Simulation summary

Within r2SCAN+rVV10, a tetragonal tantalum selenide Ta₅Se₂(001) slab [I4/mmm, No. 139] (top layer Se, then Ta) is found to have an outer atoms move out from slab middle (Se) of 0.01 Å.
Within r2SCAN meta-GGA, a tetragonal lanthanum tantalum nitride La₃Ta₂N₆(001) slab [I4/mmm, No. 139] (top layer N, then La) is found to have an outer atoms move out from slab middle (N) of -0.03 Å.
an orthorhombic La-Au-Zn compound La₃Au₄Zn₄(100) slab [Immm, No. 71] (top layer La₃Au₄Zn₄, then La₃Au₄Zn₄) was studied in r2SCAN meta-GGA, where its outer atoms move out from slab middle (Zn) equals 0.00 Å.
a dysprosium chromate zircon(101) slab (top layer O, then CrO and O) was studied in r2SCAN meta-GGA, where its outer atoms move out from slab middle (O) equals -0.06 Å.